Calculated properties

Calculations on a neutral calcium-on-iodine antisite (Ca(I)) in KCa₂O₆I in R3 (supercell of 40 atoms) with HSE06 (remark: doubtful) yield a calculated widest gap near the Fermi level of 1.425 eV.